Os1 S1 Sb1 in P21/c, (001) face, top layer Sb, then S, from the bulk band edges / r2SCAN meta-GGA / electron affinity (EA) 3.57 eV
O8 P2 Sn1 Sr1 in C2/c, (20-1) face, top layer a half layer of Sr, then O, from the bulk band edges / HSE06 hybrid DFT / electron affinity (EA) 2.31 eV
Mg1 Se2 in Pnnm, (001) face, top layer Mg1 Se2, then Mg1 Se2, from the bulk band edges / HSE06 hybrid DFT / electron affinity (EA) 3.83 eV
Ba1 Ca1 O9 P2 V1 in P21/c, (10-2) face, top layer Ba, then O, from the bulk band edges / r²SCAN+U / electron affinity (EA) 2.22 eV
Hf2Ru3Sb2 in R3m, (01-15) surface, ending in Hf over Ru and Sb, from the bulk band edges / r2SCAN meta-GGA / electron affinity (EA) 2.75 eV
Ag2 Ge1 Mg1 S4 in Pmn21, (110) face, top layer Mg, then S, from the bulk band edges / HSE06 hybrid DFT / electron affinity (EA) 3.87 eV
Bi2CuO4 in P4/ncc, (110) surface, ending in half a plane of Bi over 2 O, from the bulk band edges / HSE06 hybrid DFT / electron affinity (EA) 1.67 eV
Sr2CoWO6 (strontium cobalt tungstate) in P21/c, (001) face, top layer O, then 2 Sr, from the bulk band edges / r²SCAN+U / electron affinity (EA) 1.19 eV
Cs3NaPt2(CN)8·3H2O in C2/c, (010) face, top layer Pt2C8N6, then 2 N, from the bulk band edges / r²SCAN+rVV10 / electron affinity (EA) 4.08 eV
Ba3 O9 Sc4 in R-3, (01-12) face, top layer BaO, then O, from the bulk band edges / r2SCAN meta-GGA / electron affinity (EA) 0.17 eV
O4 Sn2 Ti1 in P42/mbc, (111) face, top layer O, then O (out of SnO), Sn (out of SnO) and Sn, from the bulk band edges / HSE06 hybrid DFT / electron affinity (EA) 3.28 eV
cubic Rb2KFeF6, (100) face, top layer KFeF4, then F, from the bulk band edges / HSE06 hybrid DFT / electron affinity (EA) 2.29 eV
Ba2 Ge1 P2 in P21/c, (11-1) face, top layer P, then Ba, from the bulk band edges / r²SCAN+rVV10 / electron affinity (EA) 2.32 eV
Mg2 O4 Zr1 in C2/m, (100) face, top layer O, then Mg, from the bulk band edges / HSE06 hybrid DFT / electron affinity (EA) 1.73 eV
CuCrP2S6 (CCPS) in P21/c, (001) face, top layer 6 S, then Cu, from the bulk band edges / r²SCAN+rVV10 / electron affinity (EA) 4.75 eV
Cl2 Cu3 O4 Sr2 in I4/mmm, (112) face, top layer Sr, then CuO2Cl2, from the bulk band edges / r2SCAN meta-GGA / electron affinity (EA) 3.21 eV
ordered Cd0.125Zn0.875Se in F-43m, (100) face, top layer a half layer of Zn, then 4 Se, from the bulk band edges / HSE06 hybrid DFT / electron affinity (EA) 3.70 eV
Cl8 Mn3 Na2 in R-3m, (10-11) face, top layer a half layer of Cl, then Na, from the bulk band edges / r²SCAN+U / electron affinity (EA) 3.09 eV
Ca4 N2 S1 in Cmcm, (001) face, top layer a half layer of CaS, then Ca, from the bulk band edges / r2SCAN meta-GGA / electron affinity (EA) 1.26 eV
ordered SrTe0.2Se0.8 in I4/m, (110) face, top layer a half layer of SrTe, then SrSe, from the bulk band edges / HSE06 hybrid DFT / electron affinity (EA) 2.40 eV
monoclinic InPO4·2H2O, (11-1) face, top layer a half layer of H, then H (out of O2H), 2 O (out of O2H), a half layer of H and 3 O, from the bulk band edges / r2SCAN meta-GGA / electron affinity (EA) 3.13 eV
Ba2 In1 Ir1 O6 in C2/m, (001) face, top layer a half layer of In, then O, from the bulk band edges / HSE06 hybrid DFT / electron affinity (EA) 3.74 eV
Ga2 S3 Te1 Zn1 in P1, (001) face, top layer a half layer of Ga, then Te, from the bulk band edges / HSE06 hybrid DFT / electron affinity (EA) 3.02 eV
Ca2V2O7 in P-1, (001) surface, ending in O over O and CaO, from the bulk band edges / r2SCAN meta-GGA / electron affinity (EA) 3.89 eV